First-principles data

[PBEsol] B1 GaAs (remark: doubtful): energy relative to zinc blende = 248.4 meV per atom
[LDA] TiTaCo6 (space group P4/mmm, tetragonal) (remark: doubtful: it includes the strain energy of another functional's geometry): E_form = -0.29 eV atom⁻¹
[WC] PtTeSe (space group P3m1): theoretical energy gap = 0.00 eV
[GW (G₀W₀@PBE)] 2H-SiC, -0.5% axial strain in the [0001] direction: theoretical energy gap = 3.11 eV; vs experiment: unstrained SiC (2H, P63mc): band gap 3.3 eV
[r²SCAN+D3(BJ)] AlB5N6 (space group Amm2, orthorhombic) (remark: doubtful): direction-averaged hole mass mh (harmonic mean) = 1.134 m_e
[PBE+U] Ti2MnNb6O21 (space group Cm, monoclinic): largest atomic spin magnetic moment = 3.080 Bohr magnetons
[PBE] LiFeO2 (space group R3m, rhombohedral) (remark: not the ground state; doubtful): DOS within ~0.2 eV of EF = 0.430 states/eV per atom, largest atomic spin magnetic moment = 3.765 Bohr magnetons; vs experiment: LiFeO2 (tetragonal, I41/amd): ordered moment 4.5 μB (for Fe, 77 K)
[HSE06@PBE] NaHF2 (space group R-3m, rhombohedral): theoretical smallest valence-to-conduction band gap at the same k-point = 9.147 eV
[GLLB-SC] Mo2S3Se, sheet, +0.5% biaxial strain in its plane: theoretical smallest valence-to-conduction band gap at the same k-point = 2.296 eV
[HSE06] AlInGa2O6 (space group P-3m1, trigonal): theoretical smallest valence-to-conduction band gap at the same k-point = 3.946 eV
[PET-OMAD-S (machine-learned potential)] Sr3ZrTi2O9 (space group P-3m1, trigonal), (11-20) biaxial strain, ε = +0.75%: atomic volume = 12.6 Å3/atom
[PBEsol] TaZr2C2N (space group P3m1), on the lattice of HfZr2C2N: average nearest-neighbor distance = 2.272 angstrom, average distance from the Ta site to its 6 nearest neighbors = 2.250 angstrom
[LDA] trigonal Se (space group P3221), -2.4% biaxial strain in the (0001) plane: lowest zone-center optical phonon frequency (negative if imaginary) = 135.2 cm^-1
[PBEsol] BaPbZr2O6 (space group P4/mmm, tetragonal): lowest zone-center optical phonon frequency (negative if imaginary) = -94.69 cm^-1
[PBE+D3(BJ)] SnPbO2 (space group P4mm, tetragonal), (001) biaxial strain, ε = -4.5% (remark: doubtful: the gap is so narrow that the bands may be crossed or inverted): theoretical smallest valence-to-conduction band gap at the same k-point = 1.683 eV
[PBE] TmNiAs (space group P63/mmc, hexagonal): atomic volume = 17.7 Å3/atom